Simulation summary

AgCuAl (C2/m, monoclinic) (+3% biaxial strain in the (001) plane) was studied in r²SCAN, where its cell parameter a equals 9.349 Å, its unit cell dimension b equals 2.945 Å, its c lattice constant equals 6.745 Å, its density equals 7.552 g cm⁻³, its mean nearest-neighbour (NN) spacing equals 2.595 Å and its shortest bond length from Al to its first coordination sphere equals 2.559 Å.